Simulation summary

## CrWO4 in Cmmm, temperature: 300
Boltzmann equation in r2SCAN+U results
remark: without scattering by spins
isotropically averaged lattice contribution to the thermal conductivity at room temperature (DFT+U, r2SCAN functional): 40.5 W/m-K
κ$_{lat}$ along the lowest-conductivity axis (T = 300 K, BTE, r²SCAN+U): 28.19 W/m-K
κ$_L$,max/κ$_L$,min at room temperature from the r²SCAN+U phonon BTE: 2.25

## MgCoCrO4 in Imma, temperature: 300
Boltzmann equation in r2SCAN+U results
remark: without scattering by spins
isotropically averaged lattice contribution to the thermal conductivity at room temperature (DFT+U, r2SCAN functional): 53.5 W/m-K
κ$_{lat}$ along the lowest-conductivity axis (T = 300 K, BTE, r²SCAN+U): 52.58 W/m-K
κ$_L$,max/κ$_L$,min at room temperature from the r²SCAN+U phonon BTE: 1.05